Calculated properties

PET-OMat-S+D3(BJ) (machine-learned potential) run on BiSbSeTe2 [R3m] finished: elastic constant C44 = 23.63 GPa, Poisson's ratio (Hill average) = 0.293
PET-OMat-S (machine-learned potential) run on hexagonal C₃Ga₃Sc [P6₃/mmc] finished: elastic constant C44 = 98.20 GPa, Poisson's ratio (Hill average) = 0.192, longitudinal speed of sound in a polycrystal = 7.223 km/s, transverse speed of sound in a polycrystal = 4.461 km/s, elastic Debye temperature = 634.6 K
SevenNet-0 (machine-learned potential) run on tetragonal CsRb₃S₂ [P4̄m2] finished: elastic constant C44 = 3.19 GPa, Poisson's ratio (Hill average) = 0.349, longitudinal speed of sound in a polycrystal = 2.662 km/s, transverse speed of sound in a polycrystal = 1.283 km/s, elastic Debye temperature = 123.6 K
MACE-MPA-0 (machine-learned potential) run on tetragonal neptunium diselenide [P4/nmm] finished: elastic constant C44 = 37.57 GPa, Poisson's ratio (Hill average) = 0.307, longitudinal speed of sound in a polycrystal = 3.509 km/s, transverse speed of sound in a polycrystal = 1.852 km/s, elastic Debye temperature = 216.2 K